Calculated properties

Crystal; System; Theory; Remark; Result
amorphous HfO2 with 6.7 OH per nm², then modified (OH replaced by F: 6.7 per nm²); recoil ejection of HfF from the surface, kick along the outward normal to the group HfF as a whole, which has 2 Hf-O and 3 Hf-F bonds to the surface and whose Hf lies 1.90 Å below the highest atom, 1.19 nm² cell at 0 K, one trajectory after a recoil of 16.91 eV, the departing fragment being the kicked atoms with any ligands that hung on them, less any that have broken away; r²SCAN molecular dynamics; a learned potential made the glass; "maximum backward pull on the departing fragment 8.88 eV/Å; rise of the departing fragment at the greatest force 1.43 Å"
α-cristobalite SiO2(101) with 4.9 single silanols per nm²; "band of the bend of OH bonded to Si (mixed with the Si-O stretch of OH bonded to Si; motion of the slab's own bonds; the higher in wavenumber of 2 such; 2 modes per cell) at the reacting site before the step O-SiMe3* + AlMe3 → O-AlMe2* + SiMe4 (earlier: SiMe3(NMe2) binds at O-H and loses NMe2 as HNMe2), 1.6 nm² cell"; rev-vdW-DF2; not checked against measurements; IR intensity per cell with the field normal to the surface 14 km/mol